DFT results

Crystal; Space group; System; Functional; Calculated highest occupied to lowest unoccupied eigenvalue gap [eV]
tetragonal Ga3As2Sb; I-4m2; Zn(Ga) (next to 4 As), 1 in 15; PBE+D3(BJ); 0.000
CdAs2; I4122; Se substituting for As, 1 in 16; DFT (LDA); 0.000